Computed values

the reaction SiCl3N(C(CH3)(NCH3))(CH3)* → Me-amd* + SiCl3* on Si-terminated MnP-type RhSi(011) (axes b < a < c), Me-amd: N,N'-dimethylacetamidinate by RPBE//rev-vdW-DF2 (remark: a lower path, on which other bonds change too, may exist; only an estimate, as no saddle converged) => energy of the transition state relative to the gas-phase reactant 1.93 eV
a-SiCN:H (39 at.% H, Si₃₆N₂₂C₂₈H₅₄), one H2 molecule, at the limiting aperture of a single model cell, centered 2.03 Å from the closest atom of the undeformed glass, with a nearest contact of 2.22 Å from diffusant H to network H by r²SCAN+rVV10 (remark: not checked against measurements; the glass is a bond-switching model) => barrier to permeation (highest point of the easiest path through the glass, relative to the free gas) 0.04 eV, barrier to diffusion (highest point of the easiest path through the glass, relative to the lowest site) 0.15 eV, zero-point correction to the barrier to permeation 0.07 eV
amorphous In-Zn mixed oxide with a molar In-to-Zn ratio of 1:3, O atom (bonded to 3 In and 1 Zn; 2.41 Å from the defect) at an O vacancy holding two H (charge +2; as one H on metal and a hydroxyl; the missing O was bonded to 1 In and 3 Zn; nearest metals Zn at 2.0 Å, Zn at 2.3 Å, Zn at 2.4 Å, In at 2.4 Å and Zn at 3.2 Å) by LAK on r²SCAN geometries (remark: such values missed their lab check; a learned potential made the glass) => quadrupole coupling C_Q of ¹⁷O 1.78 MHz
NiAl(110) at zero adsorbate coverage, etch step HF(g) → F (on 1 Al) + H (on 1 Al and 2 Ni) (HF breaking its H-F bond), A = 0.92 nm² per surface cell by rev-vdW-DF2//r²SCAN+rVV10 (remark: not checked against measurements) => adsorption energy before reaction (negative if bound) -0.22 eV, reaction energy (from the separated reactants to the product) -1.35 eV
a-In–Ga–Zn–O with cation ratio In:Ga:Zn = 1:3:2, H atom (of a hydroxyl; nearest O at 0.988 and 1.63 Å; its O has Ga at 1.91 Å (which has 5 O), Zn at 2.38 Å (5 O), In at 2.44 Å (4 O)) at interstitial H (charge -1; as a hydroxyl; nearest metals Ga at 2.4 Å, Ga at 2.5 Å, Zn at 2.6 Å, Zn at 2.7 Å and In at 2.8 Å) by LAK on r²SCAN geometries (remark: such values missed their lab check, which had only other elements; a learned potential made the glass; metals trap two of the electrons, and in HSE06 such forms are almost never as stable as charge +1) => quadrupole coupling C_Q of ²H 0.211 MHz, field-gradient asymmetry η 0.10
gaseous Ta(SH)4⁺, singlet, cation of: tetrakis(sulfanyl)tantalum by ωB97X-D3(BJ) => Hirshfeld charge on the Ta atom 0.57 e, least positive Hirshfeld charge on one sulfanyl ligand 0.08 e, most positive Hirshfeld charge on one sulfanyl ligand 0.14 e
LaSi2 [I41/amd], 0.2 at.% excess Si by PBEsol + transition-state theory with r²SCAN vibrations (remark: the same calculation in r2SCAN missed its lab check on diffusion in compounds; leaves out a mechanism that could be faster; a lower path may exist) => Arrhenius activation energy at 300 °C of the net-transport (not tracer) diffusivity of La (in the basal plane) 3.50 eV, log10 of the net-transport (not tracer) diffusivity of La in cm²/s at 100 °C (in the basal plane) -49.8, log10 of the net-transport (not tracer) diffusivity of La in cm²/s at 300 °C (in the basal plane) -33.3, log10 of the net-transport (not tracer) diffusivity of La in cm²/s at 400 °C (in the basal plane) -28.7
CH₂CH* → CH₂C* + H* on Ru(0001) by r²SCAN+rVV10//rev-vdW-DF2 (remark: not checked against measurements) => reaction energy (each species adsorbed separately) -0.57 eV
Pt(PF₃)₃* → Pt(PF₃)₂* + PF₃* on Si-terminated PtSi(011) (lattice parameters b < a < c) by r²SCAN+rVV10//rev-vdW-DF2 (remark: the same calculation in rev-vdW-DF2 missed its lab check) => activation barrier from the adsorbed reactant 0.48 eV
a free-standing (111) film of 8 cation layers cut from polar orthorhombic (Pca21) ZrO2, polar axis c, with 1 × (F⁻ added on the positive face and O replaced by F on the negative face) per 46 Å² cell by LDA on r²SCAN+rVV10 geometries (remark: not checked against measurements) => surface energy (mean of both faces, relative to the crystal and free HF and H2O at 0 K) 1.0 J/m², energy relative to the bulk monoclinic (P21/c) phase and free HF and H2O at 0 K 210.7 meV per cation, energy of the crystal that it was cut from relative to the bulk monoclinic (P21/c) phase 40.1 meV per cation, energy change from the bare film (per pair of charges put on the faces, taking up HF and giving off H2O, negative if favorable) -3.834 eV, vacuum level at the polarization's positive face minus that at its negative face 0.23 eV
Ge-Ge bond cleavage by HF in the germanium cluster model GeH(GeH₃)(OH)-GeH₃ in water, 3 more waters included explicitly, 1 mol dm⁻³ etchant, proceeds directly with no adduct by ωB97M-V/C-PCM//B3LYP-D4 (remark: this method missed its lab check; ωB97M-V's barriers for Ge and SiGe are far above those from measured etch rates) => Gibbs energy barrier at 25 °C (largest rise from the reactants or any minimum reached first) 145.4 kJ/mol, log10 of the Eyring rate per bond in s⁻¹ (25 °C, 1 mol/L of etchant) -12.7
lone Cl atom on a substrate-free pristine SiO₂ bilayer with a hexagonal lattice, at the saddle point for passage through the sheet by r²SCAN+rVV10 => distance from the sheet's mid-plane 2.20 Å, Bader charge of Cl -0.16 e, magnetic moment in the PAW sphere of Cl 0.62 μB, shortest distance from the guest Cl to the sheet's O 2.56 Å, shortest distance from the guest Cl to the sheet's Si 3.09 Å, largest displacement of an atom of the sheet 0.19 Å
lone Co adatom on the Si-alloyed Cu(100) surface, with Si in 25% of top-layer sites by transition-state theory on r²SCAN+rVV10 (remark: not checked against measurements; the adatom is metastable, as it's lower once it enters or rearranges the surface; the added element's arrangement is assumed; the prefactor is assumed, and may be tenfold off) => rate per path of exchange with a surface atom (25 °C) 3e+07 s⁻¹, rate per path of exchange with a surface atom (100 °C) 3.3e+08 s⁻¹, rate per path of exchange with a surface atom (250 °C) 5.3e+09 s⁻¹, rate per path of exchange with a surface atom (400 °C) 2.4e+10 s⁻¹
W [Im3̄m], interstitial H by GGA-PBEsol (remark: not checked against measurements) => formation energy relative to that of H's most stable site 0.00 eV
MoO2(acac)2 adsorbed on Mo(110), acac: acetylacetonate by detailed balance with unit sticking on optB88-vdW//rev-vdW-DF2 (remark: the same calculation in rev-vdW-DF2 missed its lab check on binding energies; some starts fell apart, so it may be short-lived) => log10 of the desorption rate constant in s⁻¹ (200 °C) -42.2, log10 of the desorption rate constant in s⁻¹ (300 °C) -31.1, log10 of the desorption rate constant in s⁻¹ (400 °C) -23.3
As₂Se₃ [C2/m], substitutional O impurity at the Se site, 4i Wyckoff site, 3 As neighbours, mean distance 2.64 Å by r²SCAN+rVV10 with HSE06 band edges (remark: unreliable, as a larger cell changes the relaxation energy greatly; this method missed its lab check on levels) => relaxation energy (electron capture at charge -1) 0.67 eV